Relaxed structures from a DFT study of Cr on Si's site at the C core of the basal 90° Shockley partial in SiC (P63mc)

They can include metastable forms and reference structures, such as a clean host or a free molecule. Learned potentials proposed many of the starting structures, and made any amorphous part.

The defect in the dipole's cell (C448CrSi447, net moment 2 μB), relaxed in r2SCAN:
896
Lattice="19.5304 -20.1947 -1.4829 17.7455 20.1947 1.5496 0 0 12.3107" pbc="T T T"
C 7.015 -2.977 -0.088
Si 5.326 -2.251 -0.093
C 19.105 -17.97 -0.033
Si 20.904 -17.346 -0.032
C 20.985 -15.451 -0.008
C 15.69 -15.425 -0.014
Si 17.464 -14.802 -0.007
Si 22.778 -14.826 0
C 17.5 -12.908 0.014
C 22.816 -12.92 0.025
Si 15.737 -12.277 0.014
Si 21.042 -12.286 0.023
Si 26.389 -12.311 0.048
C 10.429 -10.417 0.023
C 15.736 -10.397 0.032
C 21.052 -10.39 0.041
Si 13.963 -9.78 0.032
Si 19.272 -9.76 0.041
C 8.648 -7.953 0.004
C 13.941 -7.901 0.05
Si 10.42 -7.36 0.036
C 31.813 -5.315 0.028
Si 6.936 -4.856 -0.037
Si 28.179 -4.574 0.037
C 33.736 -2.811 -0.007
C 28.169 -2.6 0.002
Si 31.968 -2.149 -0.022
C 26.399 -10.393 0.053
Si 24.619 -9.746 0.051
C 19.25 -7.863 0.06
C 24.615 -7.829 0.065
C 29.973 -7.822 0.052
Si 15.696 -7.259 0.059
Si 21.022 -7.23 0.066
Si 26.399 -7.175 0.067
C 10.411 -5.51 0.058
C 15.643 -5.375 0.083
C 20.967 -5.338 0.087
C 26.383 -5.254 0.081
Si 12.135 -4.817 0.079
Si 17.391 -4.727 0.089
Si 22.736 -4.692 0.095
C 12.071 -2.926 0.123
C 17.274 -2.835 0.113
C 22.619 -2.799 0.125
Si 10.302 -2.403 0.134
Si 15.479 -2.218 0.121
Si 20.791 -2.187 0.118
Si 26.224 -2.074 0.132
C 15.248 -0.333 0.148
C 20.573 -0.304 0.138
Si 18.767 0.323 0.127
Si 13.419 0.281 0.189
Si 24.045 0.369 0.195
C 25.84 -0.22 0.301
C 9.82 -0.548 0.407
C 8.274 -0.578 1.17
C 29.622 -0.194 1.303
C 2.924 -0.319 1.423
Si 4.758 0.289 1.368
Si 31.412 0.386 1.425
C 4.941 2.185 1.438
Si 6.781 2.777 1.443
Si 18.247 -17.333 1.508
C 23.658 -15.469 1.536
C 18.329 -15.441 1.529
Si 14.834 -14.777 1.528
Si 20.112 -14.813 1.534
C 14.857 -12.895 1.55
Si 7.767 -7.352 1.537
C 7.78 -5.494 1.52
C 4.435 -2.885 1.455
C 30.999 -2.758 1.53
Si 7.875 -2.413 1.457
Si 2.713 -2.214 1.455
Si 34.671 -2.185 1.526
Si 29.209 -2.05 1.5
C 34.881 -0.291 1.489
Si 36.685 0.333 1.502
C 31.587 2.275 1.498
Si 33.361 2.881 1.512
Si 28.166 3.02 1.525
C 6.82 4.689 1.503
C 28.179 4.868 1.541
Si 29.949 5.45 1.539
Si 10.43 10.442 1.544
C 15.8 12.31 1.531
C 21.1 12.282 1.535
Si 17.584 12.932 1.528
Si 22.871 12.886 1.535
Si 12.242 12.977 1.529
C 17.645 14.824 1.507
C 22.909 14.762 1.512
Si 14.1 15.486 1.504
Si 19.436 15.451 1.502
C 19.556 17.348 1.472
Si 17.813 17.996 1.472
C 20.152 -12.913 1.557
C 25.488 -12.939 1.581
Si 13.092 -12.273 1.551
Si 18.384 -12.283 1.557
Si 23.712 -12.292 1.57
C 13.088 -10.407 1.567
C 18.389 -10.394 1.575
C 23.725 -10.387 1.585
Si 11.313 -9.808 1.565
Si 16.614 -9.765 1.575
Si 21.942 -9.754 1.584
Si 27.291 -9.744 1.596
C 11.302 -7.946 1.575
C 16.588 -7.875 1.594
C 21.927 -7.85 1.602
C 27.296 -7.816 1.602
Si 13.053 -7.298 1.589
Si 18.352 -7.243 1.601
Si 23.706 -7.208 1.607
Si 29.08 -7.168 1.59
C 13.016 -5.422 1.614
C 18.294 -5.355 1.623
C 23.664 -5.309 1.627
C 29.092 -5.234 1.577
Si 9.543 -4.918 1.597
Si 14.75 -4.752 1.625
Si 20.053 -4.713 1.63
Si 30.924 -4.658 1.564
Si 25.445 -4.644 1.631
C 10.506 2.096 1.644
C 15.936 2.202 1.646
C 21.248 2.229 1.645
C 26.43 2.389 1.638
Si 12.302 2.774 1.644
Si 17.7 2.837 1.638
Si 22.986 2.876 1.645
C 12.238 4.676 1.603
C 17.614 4.726 1.61
C 22.921 4.76 1.61
Si 8.628 5.295 1.561
Si 14.021 5.334 1.602
Si 19.379 5.365 1.607
Si 24.663 5.43 1.596
C 8.637 7.226 1.556
C 13.993 7.241 1.578
C 19.339 7.257 1.583
C 24.643 7.3 1.577
C 29.954 7.319 1.559
Si 12.205 7.869 1.57
Si 17.558 7.88 1.578
Si 22.869 7.893 1.579
Si 28.18 7.92 1.562
C 12.207 9.782 1.551
C 17.55 9.771 1.557
C 22.856 9.765 1.562
Si 15.776 10.408 1.551
Si 21.089 10.396 1.556
Si 26.397 10.378 1.565
C 9.557 -3.082 1.656
C 14.644 -2.858 1.655
C 19.932 -2.82 1.654
C 25.35 -2.745 1.668
Si 12.858 -2.26 1.673
Si 18.123 -2.201 1.653
Si 23.485 -2.156 1.668
C 12.546 -0.378 1.746
C 17.916 -0.316 1.667
C 23.217 -0.278 1.72
Si 16.101 0.309 1.677
Si 21.417 0.338 1.68
Si 10.668 0.199 1.867
Si 26.623 0.544 1.882
Si 7.451 0.224 2.763
Si 28.833 0.548 2.807
C 5.603 -0.361 2.892
C 19.104 -17.97 3.046
Si 20.902 -17.345 3.047
Si 6.931 -4.86 3.048
C 7.003 -2.989 3.001
Si 5.325 -2.256 2.98
C 32.238 -0.262 2.978
Si 2.07 0.321 2.965
Si 34.037 0.349 3.023
C 7.678 2.113 2.978
C 2.241 2.213 2.987
C 34.207 2.239 3.049
C 29.009 2.394 3.042
Si 4.057 2.827 2.981
Si 30.768 2.943 3.045
Si 5.929 5.34 3.039
C 14.976 14.842 3.046
C 20.288 14.804 3.046
Si 22.069 15.418 3.044
Si 16.779 15.466 3.042
C 16.896 17.363 3.016
C 20.984 -15.451 3.07
C 15.69 -15.425 3.064
Si 17.464 -14.802 3.07
Si 22.777 -14.826 3.078
C 17.5 -12.908 3.092
C 22.815 -12.92 3.103
Si 15.737 -12.277 3.092
Si 21.042 -12.286 3.1
Si 26.389 -12.311 3.126
C 10.429 -10.417 3.1
C 15.736 -10.397 3.11
C 21.052 -10.39 3.119
C 26.399 -10.393 3.131
Si 13.963 -9.78 3.109
Si 19.272 -9.76 3.118
Si 24.619 -9.746 3.128
C 8.648 -7.953 3.082
C 13.941 -7.9 3.126
C 19.25 -7.863 3.137
C 24.615 -7.829 3.143
C 29.973 -7.822 3.13
Si 10.42 -7.358 3.113
Si 15.696 -7.259 3.136
Si 21.022 -7.23 3.144
Si 26.399 -7.175 3.145
C 10.411 -5.507 3.135
C 31.813 -5.315 3.106
Si 28.179 -4.574 3.114
C 33.736 -2.811 3.071
C 28.169 -2.6 3.079
Si 31.968 -2.149 3.055
Si 9.539 2.697 3.139
C 9.527 4.63 3.119
C 14.935 4.71 3.147
C 25.545 4.831 3.136
C 30.813 4.816 3.072
Si 11.32 5.3 3.132
Si 16.709 5.353 3.144
Si 22.03 5.381 3.145
Si 27.3 5.465 3.09
C 11.311 7.223 3.11
C 16.671 7.252 3.12
C 21.995 7.267 3.122
C 27.295 7.325 3.099
Si 9.531 7.87 3.095
Si 14.885 7.874 3.114
Si 20.219 7.883 3.118
Si 25.519 7.911 3.112
C 9.537 9.792 3.084
C 14.882 9.773 3.094
C 20.207 9.766 3.098
C 25.511 9.772 3.105
Si 13.105 10.419 3.088
Si 18.438 10.403 3.092
Si 23.738 10.384 3.098
C 13.127 12.331 3.071
C 18.457 12.298 3.071
C 23.739 12.258 3.08
Si 14.92 12.946 3.066
Si 20.233 12.917 3.069
C 15.643 -5.375 3.159
C 20.967 -5.338 3.165
C 26.383 -5.254 3.159
Si 12.138 -4.819 3.158
Si 17.391 -4.727 3.166
Si 22.737 -4.692 3.173
C 12.08 -2.934 3.204
C 17.273 -2.835 3.189
C 22.619 -2.799 3.202
Si 10.318 -2.403 3.227
Si 15.477 -2.219 3.196
Si 20.791 -2.187 3.195
Si 26.224 -2.075 3.21
C 15.243 -0.334 3.221
C 20.574 -0.303 3.215
Si 18.767 0.323 3.203
C 13.242 2.171 3.193
C 18.604 2.215 3.181
C 23.866 2.26 3.19
Si 15.017 2.818 3.18
Si 20.356 2.851 3.178
Si 25.569 2.97 3.175
C 20.275 4.737 3.15
Si 13.411 0.278 3.263
Si 24.045 0.369 3.273
C 25.84 -0.22 3.378
C 9.886 -0.568 3.515
C 8.301 -0.556 4.171
C 29.622 -0.194 4.381
C 4.434 -2.877 4.531
Si 7.887 -2.39 4.519
Si 2.711 -2.214 4.533
C 2.926 -0.318 4.497
Si 4.75 0.294 4.454
Si 31.412 0.386 4.503
C 4.936 2.186 4.515
Si 6.773 2.775 4.523
C 18.004 19.891 4.526
Si 18.246 -17.333 4.587
C 23.658 -15.47 4.614
C 18.329 -15.441 4.607
Si 14.834 -14.777 4.606
Si 20.112 -14.812 4.613
C 14.857 -12.895 4.627
C 20.152 -12.913 4.635
Si 13.092 -12.273 4.628
Si 18.384 -12.283 4.634
Si 23.712 -12.294 4.648
C 13.088 -10.407 4.644
Si 11.313 -9.808 4.642
Si 7.767 -7.353 4.616
C 7.78 -5.497 4.599
Si 30.924 -4.658 4.641
C 30.999 -2.758 4.608
Si 34.67 -2.185 4.604
Si 29.209 -2.05 4.578
C 34.88 -0.291 4.568
Si 36.683 0.333 4.582
C 31.587 2.275 4.576
Si 33.361 2.881 4.59
Si 28.166 3.02 4.603
C 6.819 4.682 4.577
C 28.179 4.868 4.618
Si 8.626 5.291 4.64
Si 29.949 5.45 4.616
C 8.636 7.223 4.634
C 29.954 7.319 4.636
Si 12.204 7.866 4.647
Si 28.18 7.92 4.64
C 12.207 9.78 4.629
C 17.55 9.771 4.635
C 22.856 9.765 4.64
Si 10.43 10.441 4.622
Si 15.776 10.408 4.629
Si 21.088 10.395 4.634
Si 26.397 10.379 4.643
C 15.8 12.31 4.608
C 21.099 12.281 4.612
Si 17.584 12.932 4.606
Si 22.87 12.884 4.614
Si 12.242 12.977 4.607
C 17.644 14.824 4.585
C 22.906 14.758 4.591
Si 14.1 15.486 4.581
Si 19.435 15.451 4.58
C 19.553 17.348 4.551
Si 17.81 17.996 4.55
C 25.488 -12.942 4.657
C 18.389 -10.394 4.653
C 23.725 -10.388 4.663
Si 16.614 -9.765 4.653
Si 21.942 -9.754 4.662
Si 27.291 -9.744 4.673
C 11.302 -7.946 4.651
C 16.588 -7.875 4.671
C 21.927 -7.85 4.68
C 27.296 -7.816 4.68
Si 13.054 -7.299 4.667
Si 18.352 -7.243 4.679
Si 23.706 -7.208 4.685
Si 29.08 -7.168 4.668
C 13.019 -5.426 4.692
C 18.294 -5.355 4.7
C 23.664 -5.309 4.705
C 29.092 -5.234 4.655
Si 9.541 -4.918 4.675
Si 14.752 -4.753 4.703
Si 20.053 -4.714 4.707
Si 25.445 -4.644 4.709
C 9.556 -3.086 4.736
C 14.65 -2.86 4.734
C 19.932 -2.821 4.731
C 25.35 -2.745 4.746
Si 18.124 -2.201 4.729
Si 23.485 -2.156 4.746
C 17.916 -0.316 4.742
C 10.508 2.087 4.722
C 15.936 2.202 4.723
C 21.248 2.229 4.722
C 26.43 2.389 4.716
Si 12.302 2.771 4.721
Si 17.7 2.837 4.715
Si 22.986 2.876 4.722
C 12.237 4.674 4.68
C 17.614 4.726 4.688
C 22.92 4.76 4.688
Si 14.02 5.333 4.68
Si 19.379 5.365 4.684
Si 24.663 5.43 4.673
C 13.992 7.241 4.656
C 19.339 7.257 4.661
C 24.643 7.3 4.655
Si 17.558 7.88 4.656
Si 22.869 7.893 4.657
Si 12.867 -2.261 4.752
C 12.572 -0.378 4.832
C 23.217 -0.279 4.798
Si 16.101 0.309 4.751
Si 21.416 0.338 4.758
Si 10.701 0.188 4.956
Si 26.622 0.544 4.96
Si 7.487 0.212 5.817
Si 28.833 0.548 5.884
C 5.618 -0.359 5.961
Si 2.073 0.321 6.044
C 7.684 2.109 6.048
C 19.105 -17.97 6.124
Si 20.903 -17.346 6.126
C 20.985 -15.451 6.148
C 15.69 -15.425 6.141
Si 17.464 -14.802 6.148
Si 6.934 -4.854 6.122
C 7.011 -2.98 6.071
C 33.736 -2.811 6.149
Si 5.332 -2.254 6.056
Si 31.968 -2.149 6.133
C 32.238 -0.262 6.056
Si 34.037 0.349 6.101
C 2.241 2.213 6.065
C 34.206 2.239 6.127
C 29.009 2.394 6.12
Si 4.055 2.827 6.061
Si 30.768 2.943 6.122
C 30.813 4.816 6.15
Si 5.93 5.336 6.116
C 13.127 12.33 6.148
C 18.457 12.299 6.148
Si 14.92 12.945 6.144
Si 20.234 12.917 6.147
C 14.976 14.842 6.124
C 20.288 14.806 6.124
Si 22.069 15.42 6.121
Si 16.779 15.466 6.12
C 16.895 17.363 6.095
Si 22.778 -14.827 6.157
C 17.5 -12.908 6.169
C 22.815 -12.921 6.181
Si 15.737 -12.277 6.17
Si 21.042 -12.286 6.178
Si 26.389 -12.312 6.203
C 10.429 -10.417 6.178
C 15.736 -10.397 6.188
C 21.052 -10.391 6.196
C 26.399 -10.394 6.209
Si 13.963 -9.781 6.187
Si 19.272 -9.76 6.196
Si 24.619 -9.746 6.206
C 8.648 -7.954 6.16
C 13.942 -7.902 6.203
C 19.25 -7.863 6.215
C 24.615 -7.829 6.221
C 29.973 -7.822 6.208
Si 10.42 -7.359 6.19
Si 15.696 -7.26 6.213
Si 21.022 -7.23 6.221
Si 26.399 -7.176 6.222
C 10.413 -5.51 6.211
C 15.645 -5.376 6.236
C 20.967 -5.338 6.242
C 26.383 -5.254 6.236
C 31.813 -5.315 6.183
Si 12.14 -4.822 6.235
Si 17.392 -4.728 6.243
Si 28.179 -4.574 6.192
C 28.169 -2.6 6.157
Si 9.544 2.693 6.215
C 9.528 4.628 6.196
C 14.935 4.71 6.224
C 20.275 4.737 6.228
C 25.545 4.831 6.213
Si 11.32 5.298 6.21
Si 16.709 5.354 6.221
Si 22.03 5.381 6.222
Si 27.3 5.465 6.168
C 11.311 7.222 6.188
C 16.671 7.252 6.198
C 21.995 7.266 6.199
C 27.295 7.325 6.177
Si 9.531 7.868 6.173
Si 14.885 7.874 6.192
Si 20.219 7.883 6.196
Si 25.52 7.911 6.19
C 9.537 9.791 6.162
C 14.882 9.773 6.171
C 20.207 9.766 6.176
C 25.511 9.772 6.183
Si 13.105 10.418 6.165
Si 18.438 10.403 6.17
Si 23.737 10.384 6.176
C 23.739 12.257 6.158
Si 22.736 -4.692 6.25
C 12.086 -2.937 6.28
C 17.277 -2.835 6.266
C 22.619 -2.799 6.28
Si 10.323 -2.41 6.302
Si 15.483 -2.219 6.273
Si 20.791 -2.187 6.273
Si 26.224 -2.074 6.288
C 15.255 -0.334 6.3
C 20.573 -0.304 6.292
Si 13.431 0.278 6.341
Si 18.766 0.322 6.281
C 13.245 2.17 6.271
C 18.604 2.215 6.258
C 23.866 2.26 6.268
Si 15.019 2.819 6.257
Si 20.356 2.851 6.256
Si 25.569 2.97 6.252
Si 24.045 0.369 6.35
C 25.839 -0.22 6.456
C 9.898 -0.575 6.592
C 8.318 -0.559 7.231
C 29.622 -0.194 7.459
Si 4.764 0.293 7.532
C 4.439 -2.876 7.607
Si 7.893 -2.389 7.593
Si 2.714 -2.214 7.61
C 2.936 -0.318 7.574
C 34.881 -0.291 7.646
Si 31.412 0.386 7.581
C 4.94 2.184 7.592
Si 6.777 2.772 7.598
C 19.554 17.349 7.629
Si 17.811 17.996 7.628
C 18.007 19.891 7.603
Si 18.246 -17.333 7.664
C 23.66 -15.472 7.692
C 18.329 -15.441 7.684
Si 14.834 -14.777 7.684
Si 20.112 -14.813 7.69
C 14.857 -12.895 7.705
C 20.152 -12.913 7.712
C 25.489 -12.943 7.735
Si 13.092 -12.273 7.706
Si 18.384 -12.283 7.712
Si 23.713 -12.294 7.725
C 13.088 -10.407 7.722
C 18.389 -10.394 7.731
C 23.725 -10.388 7.74
Si 11.313 -9.809 7.719
Si 16.614 -9.766 7.731
Si 21.942 -9.754 7.74
C 11.303 -7.947 7.729
C 16.588 -7.876 7.75
Si 7.767 -7.353 7.692
Si 13.055 -7.302 7.744
Si 29.08 -7.168 7.746
C 7.78 -5.497 7.674
C 29.092 -5.234 7.733
Si 30.924 -4.658 7.719
C 30.999 -2.758 7.685
Si 34.67 -2.185 7.682
Si 29.209 -2.05 7.656
Si 36.685 0.333 7.659
C 31.587 2.275 7.654
Si 33.361 2.882 7.668
Si 28.166 3.02 7.68
C 6.821 4.679 7.653
C 28.179 4.868 7.696
Si 8.627 5.29 7.717
Si 29.949 5.45 7.694
C 8.637 7.222 7.711
C 13.992 7.24 7.733
C 19.339 7.257 7.738
C 24.643 7.3 7.732
C 29.954 7.319 7.714
Si 12.204 7.866 7.725
Si 17.559 7.88 7.733
Si 22.868 7.893 7.734
Si 28.18 7.92 7.717
C 12.207 9.78 7.706
C 17.55 9.771 7.713
C 22.856 9.765 7.718
Si 10.43 10.441 7.7
Si 15.776 10.408 7.706
Si 21.088 10.396 7.712
Si 26.397 10.378 7.72
C 15.8 12.31 7.686
C 21.1 12.282 7.69
Si 17.584 12.932 7.684
Si 22.871 12.886 7.691
Si 12.242 12.977 7.684
C 17.644 14.824 7.662
C 22.908 14.762 7.668
Si 14.099 15.486 7.659
Si 19.435 15.452 7.658
Si 27.291 -9.744 7.751
C 21.927 -7.85 7.757
C 27.296 -7.816 7.758
Si 18.352 -7.243 7.757
Si 23.706 -7.208 7.763
C 13.022 -5.429 7.768
C 18.294 -5.355 7.779
C 23.664 -5.309 7.783
Si 9.543 -4.922 7.751
Si 14.754 -4.755 7.78
Si 20.053 -4.714 7.786
Si 25.444 -4.644 7.786
C 9.56 -3.091 7.811
C 14.656 -2.862 7.81
C 19.933 -2.821 7.809
C 25.35 -2.745 7.824
Si 12.876 -2.265 7.826
Si 18.124 -2.202 7.808
Si 23.485 -2.156 7.824
C 17.918 -0.317 7.822
Si 16.105 0.309 7.832
Si 21.416 0.338 7.836
C 10.513 2.08 7.8
C 15.937 2.202 7.801
C 21.248 2.229 7.8
C 26.43 2.389 7.793
Si 12.304 2.77 7.798
Si 17.7 2.837 7.793
Si 22.986 2.876 7.8
C 12.237 4.673 7.758
C 17.614 4.726 7.765
C 22.92 4.76 7.765
Si 14.021 5.333 7.757
Si 19.379 5.365 7.762
Si 24.663 5.43 7.751
C 12.589 -0.381 7.905
C 23.216 -0.279 7.875
Si 10.729 0.176 8.024
Si 26.622 0.544 8.038
Si 7.498 0.218 8.882
C 5.635 -0.361 9.042
Si 28.833 0.548 8.962
C 7.012 -2.98 9.144
Si 5.335 -2.254 9.135
C 32.238 -0.262 9.133
Si 2.079 0.321 9.122
C 7.688 2.11 9.129
C 2.245 2.213 9.143
Si 4.061 2.824 9.143
C 19.105 -17.97 9.201
Si 20.904 -17.346 9.203
C 20.985 -15.451 9.226
C 15.69 -15.425 9.219
Si 17.464 -14.802 9.226
Si 22.779 -14.827 9.234
C 17.5 -12.908 9.247
Si 15.737 -12.277 9.247
C 8.648 -7.954 9.237
Si 6.935 -4.856 9.198
C 33.736 -2.811 9.227
C 28.169 -2.6 9.235
Si 31.968 -2.149 9.211
Si 34.037 0.349 9.179
C 34.206 2.239 9.205
C 29.008 2.394 9.198
Si 30.768 2.943 9.2
C 30.812 4.816 9.228
Si 5.932 5.333 9.195
Si 27.3 5.465 9.246
C 9.537 9.792 9.239
C 14.882 9.773 9.248
Si 13.105 10.419 9.242
Si 18.438 10.403 9.248
C 13.127 12.331 9.225
C 18.458 12.299 9.226
C 23.739 12.257 9.235
Si 14.92 12.946 9.221
Si 20.234 12.918 9.224
C 14.976 14.842 9.201
C 20.29 14.807 9.202
Si 22.07 15.422 9.198
Si 16.779 15.466 9.197
C 16.896 17.363 9.172
C 22.816 -12.921 9.258
Si 21.043 -12.287 9.256
Si 26.39 -12.312 9.28
C 10.429 -10.417 9.255
C 15.736 -10.397 9.265
C 21.052 -10.391 9.274
C 26.399 -10.393 9.286
Si 13.963 -9.78 9.265
Si 19.272 -9.76 9.274
Si 24.619 -9.746 9.284
C 13.941 -7.901 9.283
C 19.25 -7.863 9.293
C 24.615 -7.829 9.298
C 29.973 -7.822 9.285
Si 10.421 -7.361 9.267
Si 15.696 -7.26 9.292
Si 21.022 -7.23 9.299
Si 26.399 -7.175 9.3
C 10.415 -5.512 9.288
C 15.644 -5.376 9.316
C 20.967 -5.338 9.32
C 26.383 -5.254 9.314
C 31.813 -5.315 9.261
Si 12.146 -4.828 9.311
Si 17.392 -4.728 9.322
Si 22.736 -4.692 9.328
Si 28.179 -4.574 9.27
C 17.276 -2.835 9.346
C 13.246 2.171 9.348
C 18.604 2.215 9.336
C 23.866 2.26 9.345
Si 9.547 2.696 9.291
Si 15.02 2.819 9.335
Si 20.356 2.851 9.334
Si 25.569 2.97 9.33
C 9.53 4.629 9.273
C 14.936 4.711 9.302
C 20.275 4.737 9.306
C 25.545 4.831 9.291
Si 11.322 5.3 9.287
Si 16.71 5.354 9.299
Si 22.03 5.381 9.3
C 11.311 7.223 9.266
C 16.671 7.252 9.275
C 21.995 7.266 9.277
C 27.295 7.325 9.254
Si 9.531 7.869 9.25
Si 14.885 7.874 9.269
Si 20.219 7.883 9.274
Si 25.52 7.911 9.267
C 20.207 9.766 9.254
C 25.511 9.771 9.26
Si 23.737 10.384 9.254
C 12.101 -2.948 9.354
C 22.619 -2.799 9.358
Si 10.345 -2.431 9.37
Si 15.481 -2.22 9.353
Si 20.791 -2.187 9.351
Si 26.224 -2.074 9.365
C 15.254 -0.334 9.38
C 20.573 -0.304 9.371
Si 13.429 0.28 9.421
Si 18.767 0.323 9.36
Si 24.045 0.369 9.428
C 25.839 -0.22 9.533
C 9.941 -0.605 9.638
C 8.437 -0.593 10.209
C 29.622 -0.194 10.536
C 2.937 -0.32 10.649
Si 4.782 0.288 10.626
Si 18.247 -17.333 10.741
C 4.439 -2.881 10.683
Si 7.903 -2.401 10.663
Si 2.717 -2.213 10.687
Si 29.209 -2.05 10.733
C 34.881 -0.291 10.723
Si 36.686 0.333 10.736
Si 31.412 0.386 10.658
C 4.945 2.181 10.674
C 31.587 2.275 10.731
Si 6.786 2.759 10.693
Si 33.361 2.881 10.745
C 6.824 4.679 10.731
C 17.645 14.824 10.74
C 22.909 14.761 10.745
Si 14.1 15.486 10.737
Si 19.436 15.452 10.736
C 19.556 17.349 10.706
Si 17.813 17.996 10.706
C 18.009 19.892 10.679
C 23.66 -15.471 10.769
C 18.329 -15.441 10.762
Si 14.834 -14.777 10.761
Si 20.112 -14.813 10.767
C 14.857 -12.895 10.783
C 20.152 -12.913 10.79
C 25.489 -12.942 10.812
Si 13.092 -12.273 10.784
Si 18.384 -12.283 10.79
Si 23.713 -12.294 10.802
C 13.088 -10.407 10.8
C 18.389 -10.394 10.808
C 23.725 -10.388 10.818
Si 11.313 -9.809 10.798
Si 16.614 -9.765 10.809
Si 21.942 -9.754 10.817
Si 27.291 -9.744 10.828
C 11.302 -7.947 10.808
C 16.588 -7.875 10.828
C 21.927 -7.85 10.835
C 27.296 -7.816 10.835
Si 7.767 -7.354 10.769
Si 13.054 -7.3 10.824
Si 18.352 -7.243 10.835
Si 23.706 -7.208 10.84
Si 29.08 -7.168 10.823
C 7.781 -5.498 10.751
C 29.092 -5.234 10.81
Si 9.544 -4.926 10.828
Si 30.924 -4.658 10.797
C 30.999 -2.758 10.763
Si 34.671 -2.185 10.759
Si 28.166 3.02 10.758
C 12.239 4.675 10.835
C 17.614 4.726 10.843
C 22.92 4.76 10.843
C 28.179 4.868 10.774
Si 8.629 5.292 10.795
Si 14.022 5.334 10.834
Si 19.379 5.365 10.84
Si 24.663 5.43 10.829
Si 29.949 5.45 10.772
C 8.637 7.224 10.788
C 13.993 7.241 10.811
C 19.339 7.257 10.816
C 24.643 7.3 10.81
C 29.954 7.319 10.792
Si 12.206 7.869 10.802
Si 17.559 7.88 10.811
Si 22.869 7.893 10.812
Si 28.18 7.92 10.795
C 12.207 9.782 10.783
C 17.55 9.771 10.79
C 22.856 9.765 10.795
Si 10.43 10.442 10.777
Si 15.776 10.408 10.784
Si 21.088 10.396 10.789
Si 26.397 10.378 10.798
C 15.8 12.31 10.764
C 21.1 12.282 10.768
Si 17.585 12.932 10.761
Si 22.871 12.885 10.768
Si 12.242 12.977 10.762
C 13.019 -5.426 10.851
C 18.294 -5.355 10.857
C 23.664 -5.309 10.861
Si 14.752 -4.753 10.859
Si 20.053 -4.714 10.863
Si 25.445 -4.644 10.864
C 9.566 -3.098 10.881
C 14.65 -2.859 10.891
C 19.932 -2.821 10.887
C 25.35 -2.745 10.902
Si 12.867 -2.261 10.906
Si 18.124 -2.201 10.886
Si 23.485 -2.156 10.901
C 17.917 -0.316 10.9
Si 16.103 0.309 10.911
Si 21.416 0.338 10.914
C 10.511 2.09 10.876
C 15.937 2.202 10.88
C 21.248 2.229 10.878
C 26.43 2.389 10.871
Si 12.306 2.773 10.875
Si 17.7 2.837 10.871
Si 22.986 2.876 10.878
C 12.574 -0.375 10.986
C 23.217 -0.279 10.953
Si 10.702 0.196 11.089
Si 26.622 0.544 11.115
Cr 7.625 0.168 11.902
Si 28.833 0.548 12.04
C 5.593 -0.384 12.143
C 32.238 -0.262 12.211
Si 2.078 0.319 12.197
C 2.244 2.212 12.219
C 7.716 2.165 12.23
Si 4.061 2.824 12.218
C 16.896 17.363 12.249
Si 34.037 0.349 12.256
C 34.207 2.239 12.282
C 29.009 2.394 12.275
Si 30.768 2.943 12.278
C 30.813 4.816 12.305
Si 5.933 5.335 12.272
Si 27.3 5.465 12.323
C 11.315 7.228 12.343
C 27.295 7.326 12.332
Si 9.532 7.87 12.328
Si 14.885 7.874 12.347
Si 25.52 7.911 12.345
C 9.538 9.793 12.317
C 14.882 9.774 12.326
C 20.207 9.767 12.331
C 25.511 9.772 12.338
Si 13.105 10.419 12.32
Si 18.438 10.403 12.325
Si 23.737 10.384 12.331
C 13.127 12.331 12.303
C 18.458 12.299 12.304
C 23.739 12.257 12.312
Si 14.92 12.946 12.299
Si 20.234 12.917 12.302
C 14.976 14.842 12.279
C 20.289 14.806 12.279
Si 22.07 15.421 12.275
Si 16.779 15.466 12.275
C 13.243 2.172 12.428
C 18.604 2.215 12.414
C 23.866 2.26 12.423
Si 9.549 2.718 12.373
Si 15.018 2.819 12.413
Si 20.356 2.851 12.412
Si 25.569 2.97 12.408
C 9.54 4.647 12.351
C 14.935 4.711 12.38
C 20.275 4.737 12.383
C 25.545 4.831 12.369
Si 11.326 5.308 12.365
Si 16.709 5.354 12.377
Si 22.03 5.381 12.378
C 16.671 7.252 12.353
C 21.995 7.267 12.355
Si 20.219 7.883 12.352
C 18.009 19.891 13.756
